Calculated properties

- InGaAl2N4 (P-42m), Pb substituting for Ga, 1 in 4: r²SCAN unit-cell parameter a 4.604 Å, lattice parameter c 4.625 Å, mean distance between the dopant and its 4 nearest neighbours 2.285 Å, change in average atomic volume 3.557 %
- monoclinic tantalum pentoxide (#12), neutral vacancy on the O sublattice (VO) (site 2 of 3), simulation box of 28 atoms: PBE avg. 1NN radial relaxation around the defect (+ outward, − inward) -0.180 Å, maximum atomic displacement in the host lattice 0.246 Å
- galaxite (manganese aluminate), substitutional Fe on the Mn site (FeMn), 1 of 8 replaced: HSEsol (remark: doubtful) calculated maximum bandgap in the neighbourhood of the Fermi energy 3.363 eV
- monoclinic Ga₅AlSb₆ (#3), neutral antisite Al on the Sb sublattice (AlSb) (next to 1 Al and 3 Ga), simulation box of 24 atoms: PBEsol avg. 1NN radial relaxation around the defect (+ outward, − inward) -0.099 Å, maximum atomic displacement in the host lattice 0.121 Å
- monoclinic H₄MgCdO₄ (#12): PBE+D3(BJ) static relative permittivity 9
- CuZnSTe (R3m), (11-20) surface, 5.7 Å film: r²SCAN surface formation energy 0.5 J/m^2
- orthorhombic RuNiSi₂ (100) surface (#31), t_film = 7.5 Å: PBEsol vacuum work function 4.7 eV
- BaSrLiReO6 (F-43m), W substituting for Re, 1 in 4: PBE unit-cell parameter a 8.089 Å, mean distance between the dopant and its 6 nearest neighbours 1.939 Å, change in average atomic volume 0.536 %
- tetragonal Zr₄CoAu (100) surface (#97), t_film = 13.3 Å: PBE mean nearest-neighbour (NN) spacing 2.689 Å, slab thickness d between the centres of the outermost atoms 11.57 Å, shortest interatomic distance 2.544 Å
- tetragonal Cd₂TeS (#115), neutral Te self-interstitial (Teᵢ), relative to the pure elements, supercell of 32 atoms: PBE energy of formation 1.3 eV
- cubic Pd₁₂InPb₃ (#229): MACE-MPA-0 (machine-learned potential) arithmetic mean of the Voigt and Reuss shear moduli 46.68 GPa, Hill-averaged Young's modulus 125.4 GPa, maximum zone-centre phonon frequency ω_max of the modelled cell 167.2 cm-1, enthalpy of mixing ΔH_mix from the Pm-3m end members Pd₃In and Pd₃Pb -5.619 meV atom⁻¹, Poisson's ratio ν_H in the Hill approximation 0.343, v_L (polycrystal) 4.025 km/s
- cubic VZn₃ (#221), substitutional In on the Zn site (In_Zn), 1 of 24 replaced: r²SCAN substitutional energy 0.4 eV
- monoclinic InGaS₃ (010) surface (#8), t_film = 7.7 Å: HSE06@PBE E_vac − E_VBM 7.1 eV
- orthorhombic titanium monosilicide (#65), neutral vacancy on the Si sublattice (VSi), Ti-rich limit, 32-atom supercell: r²SCAN energy of formation 0.9 eV
- monoclinic W₆C₅ (010) surface (#12), t_film = 13.7 Å: PBE calculated band-gap energy 0.0 eV
- Cs2RbF3 (Fmmm), Se substituting for F (next to 2 Cs and 4 Rb), under -1.2% of biaxial strain in the (110) plane ({100} on the underlying cubic axes), 1 in 15: SevenNet-l3i5 (machine-learned potential) substitutional energy 4.8 eV